First-principles data

Q: What does PET-MAD-S 1.6 (machine-learned potential) give for fcc indium?
A: The elastic stiffness c11 is 35.07 GPa, the elastic stiffness c12 is 40.29 GPa and the elastic stiffness c44 is 2.96 GPa.

Q: What does PET-OMAD-S (machine-learned potential) give for β-hafnium (remark: doubtful: the cell is unstable against strain in DFT)?
A: The elastic stiffness c11 is 36.89 GPa, the elastic stiffness c12 is 112.8 GPa and the elastic stiffness c44 is 39.61 GPa.

Task: estimate the PET-OMat-S (machine-learned potential) result for trigonal Sn₂CdSeTe₂ [P3m1, No. 156].
Answer: elastic stiffness c11 49.00 GPa, elastic stiffness c12 29.09 GPa, elastic stiffness c13 15.31 GPa, elastic stiffness c33 28.58 GPa and elastic stiffness c44 1.38 GPa

Task: estimate the MACE-MPA-0 (machine-learned potential) result for rhombohedral SbFeO₃ [R3m, No. 160] (remark: not the ground state).
Answer: elastic stiffness c11 165.4 GPa, elastic stiffness c12 87.32 GPa, elastic stiffness c13 26.90 GPa, elastic stiffness c33 114.7 GPa and elastic stiffness c44 -1.79 GPa

Q: What does PET-OMAD-S (machine-learned potential) give for WSe3 [P4/nmm] (remark: doubtful: it relaxed to a cell whose proportions differ from the given one's by over 8%)?
A: The elastic stiffness c11 is 68.70 GPa, the elastic stiffness c12 is 56.42 GPa, the elastic stiffness c13 is 11.53 GPa, the elastic stiffness c33 is 12.80 GPa and the elastic stiffness c44 is -2.10 GPa.

Task: estimate the MACE-MPA-0 (machine-learned potential) result for trigonal CoPt₂Si₆ [P3̄m1, No. 164].
Answer: elastic stiffness c11 166.8 GPa, elastic stiffness c12 135.8 GPa, elastic stiffness c13 139.5 GPa, elastic stiffness c33 229.5 GPa and elastic stiffness c44 2.68 GPa

Task: estimate the PET-OMat-S (machine-learned potential) result for cubic AgCu₂Sn [F4̄3m, No. 216].
Answer: elastic stiffness c11 81.85 GPa, elastic stiffness c12 100.6 GPa and elastic stiffness c44 22.11 GPa

Task: estimate the PET-OMat-S (machine-learned potential) result for rhombohedral InBAsSb [R3m, No. 160].
Answer: elastic stiffness c11 115.3 GPa, elastic stiffness c12 37.58 GPa, elastic stiffness c13 31.71 GPa, elastic stiffness c33 17.78 GPa and elastic stiffness c44 -14.34 GPa

Q: What does SevenNet-0 (machine-learned potential) give for Au5HgSbO6 [P-31c]?
A: The elastic stiffness c11 is 104.0 GPa, the elastic stiffness c12 is 101.6 GPa, the elastic stiffness c13 is 83.97 GPa, the elastic stiffness c33 is 169.7 GPa and the elastic stiffness c44 is 11.94 GPa.

Task: estimate the PBEsol result for hexagonal delafossite copper scandium oxide (remark: doubtful).
Answer: elastic stiffness c11 218.1 GPa, elastic stiffness c12 72.45 GPa, elastic stiffness c13 109.1 GPa, polycrystalline Poisson's ratio ν (Hill average) 0.359 and v_L (polycrystal) 6.744 km s⁻¹

Task: estimate the PET-OMat-S (machine-learned potential) result for rhombohedral MgPtAs₂ [R3m, No. 160].
Answer: elastic stiffness c11 67.81 GPa, elastic stiffness c12 88.44 GPa, elastic stiffness c13 49.80 GPa, elastic stiffness c33 56.09 GPa and elastic stiffness c44 -12.08 GPa

Task: estimate the CHGNet 0.3.0 (machine-learned potential) result for Fe [Fm-3m].
Answer: elastic stiffness c11 30.45 GPa, elastic stiffness c12 51.86 GPa and elastic stiffness c44 67.41 GPa